First-principles data

AgH4WNS4 (space group I-4) was studied in r2SCAN+rVV10 (remark: doubtful: it includes the strain energy of another functional's geometry), where its enthalpy of formation equals -0.48 eV/atom.